First-principles data

[DFT-PBEsol] CaB2Se4 (Cccm): lowest optical-branch frequency at the BZ center (negative for an imaginary mode) = 55.26 cm-1, mean clamped-ion dielectric constant = 6.661, zero-frequency electronic refractive index (directional average) = 2.581
[PET-OMat-S+D3(BJ) (machine-learned potential)] C12H4F4Cl2O2 (P-1, #2), at 4 GPa: lowest optical-branch frequency at the BZ center (negative for an imaginary mode) = 79.18 cm-1
[EAM (force field)] FeCo6Pd (Pmm2): lowest optical-branch frequency at the BZ center (negative for an imaginary mode) = 77.19 cm-1
[PBEsol+D3(BJ)] C4F6 (R-3m), +3% biaxial strain in the (0001) plane: lowest optical-branch frequency at the BZ center (negative for an imaginary mode) = -58.28 cm-1
[EAM (force field)] Ni12Co3Fe (P4/mmm, #123): lowest optical-branch frequency at the BZ center (negative for an imaginary mode) = 84.06 cm-1
[PET-OMat-S (machine-learned potential)] NbMo4 (I4/m, #87): lowest optical-branch frequency at the BZ center (negative for an imaginary mode) = 158.8 cm-1
[SevenNet-l3i5 (machine-learned potential)] Fe5B2Pb (I4/mcm, #140): lowest optical-branch frequency at the BZ center (negative for an imaginary mode) = 28.94 cm-1
[MACE-MPA-0 (machine-learned potential)] InNi2 (C2/m, #12): lowest optical-branch frequency at the BZ center (negative for an imaginary mode) = 93.78 cm-1
[MACE-MPA-0 (machine-learned potential)] LiBa2O6Br (Fm-3m): lowest optical-branch frequency at the BZ center (negative for an imaginary mode) = 125.0 cm-1
[DFT-PBEsol] AuCr3 (Cmmm, #65) (remark: not the ground state; doubtful): lowest optical-branch frequency at the BZ center (negative for an imaginary mode) = -52.95 cm-1
[PET-OMat-S (machine-learned potential)] HfTaNb2W4 (C2/m): lowest optical-branch frequency at the BZ center (negative for an imaginary mode) = 114.3 cm-1
[PET-OMat-S (machine-learned potential)] Cd2PbSSe2 (Imm2, #44): lowest optical-branch frequency at the BZ center (negative for an imaginary mode) = 22.54 cm-1
[PET-OMat-S (machine-learned potential)] FeCaRbCsH6 (P3m1, #156): lowest optical-branch frequency at the BZ center (negative for an imaginary mode) = 61.41 cm-1
[Stillinger-Weber (force field)] Hg2Zn3SeTe4 (R3m, #160): lowest optical-branch frequency at the BZ center (negative for an imaginary mode) = 26.35 cm-1
[PET-OMat-S (machine-learned potential)] Pb4CaTe5 (I4/m, #87): lowest optical-branch frequency at the BZ center (negative for an imaginary mode) = 30.09 cm-1
[SevenNet-l3i5+D3(BJ) (machine-learned potential)] Ge2H7N3O2 (P-1, #2): lowest optical-branch frequency at the BZ center (negative for an imaginary mode) = 41.80 cm-1